We ran LAK ΔSCF on r²SCAN geometries on an O atom (neighbours Ga at 1.97 Å (which has 4 O), Ga at 1.98 Å (4 O), Zn at 1.99 Å (4 O), In at 2.31 Å (5 O); 1.99 Å from the defect) at an O vacancy (charge +2; the missing O was bonded to 1 Ga and 3 Zn; nearest metals Zn at 1.7 Å, Zn at 2.4 Å, Ga at 2.4 Å, Zn at 3.0 Å and Ga at 3.3 Å) in amorphous In-Ga-Zn oxide (In:Ga:Zn = 1:1:2) (remark: not checked against measurements; a learned potential made the glass; includes a lasting rearrangement of the glass; without the cell's charged background, about 0.2 eV higher per unit of positive charge) and found that its core-electron binding energy shift ΔCEBE of O 1s from the O mean in the defect-free film is 0.50 eV.

When an O atom (neighbours In at 2.00 Å (which has 4 O), In at 2.12 Å (6 O), In at 2.16 Å (6 O); 2.0 Å from the defect) at an O vacancy (charge +2; the missing O was bonded to 3 In and 1 Zn; nearest metals In at 2.0 Å, Zn at 2.4 Å, In at 2.5 Å, In at 2.6 Å and Zn at 3.2 Å) in amorphous In-Zn oxide (In:Zn = 2:1) is calculated with r²SCAN ΔSCF (remark: not checked against measurements; a learned potential made the glass; without the cell's charged background, about 0.2 eV higher per unit of positive charge), the core-electron binding energy shift ΔCEBE of O 1s from the O mean in the defect-free film is 0.23 eV.

When an O atom (of a hydroxyl; neighbours In at 2.01 Å (which has 5 O), In at 2.16 Å (6 O), In at 2.49 Å (5 O); H at 1.043 Å; 1.04 Å from the defect) at interstitial H (charge +1; as a hydroxyl; nearest metals In at 2.5 Å, In at 2.6 Å, In at 2.6 Å, In at 2.7 Å and In at 3.2 Å) in a-In–Ga–Zn–O with cation ratio In:Ga:Zn = 10:1:1 is calculated with LAK ΔSCF on r²SCAN geometries (remark: a learned potential made the glass; without the cell's charged background, about 0.2 eV higher per unit of positive charge), the core-electron binding energy shift ΔCEBE of O 1s from the O mean in the defect-free film is 1.38 eV.

When an O atom (bonded to 3 Si at 1.76 to 1.79 Å; 4.5 Å from the defect's centre; 5.4 Å into the amorphous SiO2 from the interface at the Si face (0001) of 4H-SiC) at an O vacancy (charge +2; 2.3 Å into the amorphous SiO2 from the interface at the C face (000-1) of 4H-SiC) in a stack of nitrided SiO<sub>2</sub> layer on the basal faces of 4H-SiC is calculated with HSE06 ΔSCF (remark: atoms' shifts narrowly missed their lab check; one small model of the interface; not converged with the cell's size), the O 1s BE shift (reference: mean peak position inside the amorphous SiO<sub>2</sub>, defect absent) is 3.39 eV.

When the Sn–Lu complex (Sn<sub>Hf</sub>–Lu<sub>Hf</sub>) in monoclinic HfO<sub>2</sub> (charge -1, atom: O with 1 Sn at 2.00 Å, 1 Hf at 2.08 Å and 1 Lu at 2.16 Å, 2.0 Å from the defect) is calculated with PBEsol ΔSCF on r²SCAN geometries (remark: such values missed their lab check), the O 1s XPS chemical shift vs. the equivalent site in the defect-free crystal is -0.39 eV and the O 1s core-level shift with respect to the site-averaged pristine bulk value is -0.63 eV.

We ran r²SCAN ΔSCF on r²SCAN+rVV10 geometries on an O atom (in C2H5OSb; bonded to C and Sb) of the adsorbed product of the step O-Sb(OEt)2* + H → O-Sb(OEt)* + EtOH (earlier: Sb(OEt)3 binds at O-H and loses OEt as EtOH) on α-cristobalite SiO2(101) with 4.9 single silanols per nm² (coverage 0.61 per nm²) (remark: not checked against measurements; the product may have lower forms; less sure, as electrons probably drifted into a level that the hole pulls down) and found that its core-level O 1s binding-energy shift (relative to O bonded to C and Sb in gaseous Sb(OEt)3) is -0.25 eV and its final-state (screening) part of the O 1s shift (relative to O bonded to C and Sb in gaseous Sb(OEt)3) is -0.66 eV.

We ran HSE06 ΔSCF on r²SCAN geometries on an O atom (neighbours Ga at 2.02 Å (which has 5 O), In at 2.09 Å (5 O), In at 2.12 Å (4 O), In at 2.35 Å (6 O)) in a-In–Ga–Zn–O with cation ratio In:Ga:Zn = 3:2:1 (defect-free, quenched sample 5) (remark: not checked against measurements; a learned potential made the glass) and found that its core-electron binding energy shift ΔCEBE of O 1s from the O mean in the defect-free film is -0.10 eV.

We ran PBEsol ΔSCF on HSE06 geometries on an O atom (bonded to 2 Si at 1.64 to 1.65 Å with an angle of 141°; 2.0 Å from the defect's centre; at the Si/SiO2 interface at the channel's lower face) at a Si dangling bond (backed by two Si and one O) with added F (charge 0; 0.2 Å into the amorphous SiO2 from the Si/SiO2 interface at the channel's lower face) in a stack of Si(001)/SiO<sub>2</sub>/HfO<sub>2</sub> structure with lanthanum incorporated in the gate dielectric (remark: atoms' shifts narrowly missed their lab check; one small model of the interface) and found that its ΔBE of O 1s (reference: mean line inside the a-SiO<sub>2</sub> on top of the channel, defect absent) is -1.05 eV, its initial-state effect on the O 1s core-level shift relative to the mean O 1s line of pristine amorphous SiO<sub>2</sub> on the channel's upper face is -0.02 eV and its final-state (screening) part of the O 1s shift relative to the mean line inside the amorphous SiO<sub>2</sub> on the channel's upper face without the defect is -1.03 eV.